A slab cut parallel to the (110) plane of TaRh2Al (around 10 Å in thickness) was studied in optB88-vdW, where its density of states within about 0.2 eV of the Fermi level equals 0.672 states/eV per atom.
Ba replacing La (BaLa) (site 1 of 3) in rhombohedral La5Y3S8 (R-3m) (1 of 10 replaced) was studied in HSE06, where its calculated gap between filled and empty levels equals 0.000 eV.
Pt replacing Pd (PtPd) (next to 3 Al and 8 Mg) in hexagonal ordered Mg2PdGa0.5Al0.5 (P-6m2) (1 of 8 replaced) was studied in r2SCAN (remark: doubtful), where its density of states within about 0.4 eV of the Fermi level equals 0.259 states/eV per atom.
The (100) surface plane of orthorhombic Ag2SiSe3 (Cmc2_1) (film thickness 12.0 Å) was studied in rMGGAC, where its electron affinity equals 3.62 eV.